| crystal | space group | functional | remark | volume per atom [Å³ per atom] |
|---|---|---|---|---|
| tetragonal TaFeIr₂ | No. 119 | DFT-HSE06 | not the ground state | 14.7 |